DFT results

* a-InGaZnO4 (6.9 OH/nm²), band of the bend of OH bonded to Ga and In (the 3rd highest in wavenumber of 4 such; 2 modes per cell) at the reacting site before the step O-H* + O-AlCl2* → (O)2AlCl* + HCl (earlier: AlCl3 monomer binds at O-H and loses Cl as HCl), cell covering 1.2 square nanometres: r2SCAN+rVV10 (remark: not checked against measurements; one small patch, and a learned potential made the glass; other bonds also changed, which the equation doesn't show) IR intensity per cell with the field normal to the surface 14 km/mol
* beta-Ga2O3 (C2/m, #12), Hf–O defect pair (Hf_Ga–O_i), most stable configuration of each charge state: DD-r2SCAN (remark: not checked against measurements) transition level (-/+) above E_v 3.12 eV, rate of change with pressure of E_T − E_V for the (+1/-1) level 10 meV/GPa, linear pressure coefficient of E_CBM − ε(+1/-1) 34 meV/GPa
* Mo (Im-3m, #229), cleavage fracture on a (100) plane decorated with Mn_Mo substitutional defects, 2.52 Mn atoms/nm² (1 per 4 primitive surface cells), charge-neutral supercell, cleaved between atomic layers 1.58 Å apart: r²SCAN (remark: not checked against measurements; r2SCAN probably overstates the clean faces' magnetism) ideal work of separation to form two relaxed surfaces 6.28 J m-2
* B-Nb2O5 (C2/c), Bi on Nb's site: DD-RSH-CAM (remark: a further charge may be stable) max. stable charge state q 1 e, minimum stable charge q_min -2 e
* anion-substituted WZ GaN ([As] = 2.08% of anions), free of stress, Ga48N47As per cell, coherent 180° polarization switching through the hexagonal layered form: LDA (remark: not checked against measurements) ferroelectric switching barrier 488.3 meV per formula unit, ΔE(reversed − initial), same dopant site occupancy 0.0 meV per formula unit, P_s along c (ΔP/2) 135.1 μC cm⁻²
* 4H-SiC (P63mc), Re on Si's site, 4H polytype, charge +1, spin 1, on the quasi-cubic site of Si, about C3v symmetry, nucleus: C with 4 Si at 1.88 Å, 4.82 Å from the atom with the most spin, mean of 3 alike: r2SCAN on HSE06 geometries site spin magnetisation (Voronoi-cell integration) 0.006 electrons
* one adsorbed Ag atom on a (111)-oriented Al substrate compressed by 1.5% along both in-plane directions: transition-state theory on PBEsol with r2SCAN+rVV10's prefactor (remark: not checked against measurements; only a scale, as the barrier is under 3 kT) per-path rate constant for hopping in the lowest-barrier direction at 25 °C 1.3e+11 s⁻¹, per-path rate constant for hopping in the lowest-barrier direction at 100 °C 2.1e+11 s⁻¹, per-path rate constant for hopping in the lowest-barrier direction at 250 °C 3.6e+11 s⁻¹, per-path rate constant for hopping in the lowest-barrier direction at 400 °C 4.8e+11 s⁻¹
* bulk GaF3 (R-3c), etch reaction GaF3(s) + 2 H2O(g) → GaF(OH)2(g) + 2 HF(g): HSE06-D3(BJ)//r2SCAN+rVV10 (remark: only r2SCAN+rVV10 has a lab check's verdict) overall reaction energy, normalised to the number of atoms removed 2.88 eV
* hexagonal La2O3 (P-3m1, #164), La-site Co (Co_La): DD-RSH-CAM d_min(Co–O), q = +3 1.81 Å, cobalt displacement from the lattice site in the +3 charge state 0.55 Å, d_min(Co–O), q = 0 1.80 Å, cobalt displacement from the lattice site in the 0 charge state 0.75 Å, d_min(Co–O), q = -1 2.02 Å, cobalt displacement from the lattice site in the -1 charge state 0.77 Å
* hydroxylated α-cristobalite SiO2(101) (single silanols, 4.9 OH/nm²), surface O atom (bonded to Si, and to Ge of the adsorbate; 0.1 Å above the adsorbate-free surface's top heavy atom) beside the adsorbed product of the step O-Ge(OEt)3* + Sb(SiMe3)3 → O-Ge(OEt)2(Sb(SiMe3)2)* + SiMe3(OEt) (earlier: Ge(OEt)4 binds at O-H and loses OEt as EtOH), adsorbed at a surface density of 0.61 × 10¹⁴ per cm²: HSE06 ΔSCF on r2SCAN+rVV10 geometries (remark: its lab check passed, but had no case like this; the product may have lower forms; less sure, as electrons probably drifted into a level that the hole pulls down) O 1s core ionization energy (relative to the vacuum level of the surface with no adsorbate, calibrated using one experimental peak) 537.20 eV, O 1s binding energy shift relative to the substrate peak -0.75 eV
* diamond-cubic Ge, W substitutional (W_Ge), at the measured lattice, charge -1, spin 1/2, about D2d symmetry, nucleus: Ge with 4 Ge at 2.45 Å, 4.01 Å from the atom with the most spin, mean of 4 alike: DD-PBE0 on HSE06 geometries site spin magnetisation (Voronoi-cell integration) 0.019 electrons
* MgAl2O4 spinel (Fd-3m), Sr on Mg's site: r²SCAN d_min(Sr–O), q = +1 2.18 Å, strontium displacement from the lattice site in the +1 charge state 0.12 Å